First-principles data

r2SCAN+rVV10 run on Li2NaSb (space group Fm-3m) finished: ρ = 3.38 g/cc, E_hull (compound itself excluded from the hull) = -15 meV/atom, cohesive energy per atom = 2.49 eV per atom